Calculations on ZrPtGe(100) on a Ga$_{2}$AsP(001) [zincblende (100)] substrate with r2SCAN+rVV10 with HSE06 band edges (remark: this method failed a lab check: a barrier's change between two metals on one substrate) yield an n-type SBH of 0.90 eV and a p-type SBH of 0.86 eV.
With r2SCAN+rVV10 with HSE06 band edges, we obtain for ZrN(100) on a BaHCl(001) substrate (remark: this method failed a lab check: a barrier's change between two metals on one substrate) an n-type SBH of 0.25 eV and a p-type SBH of 4.18 eV.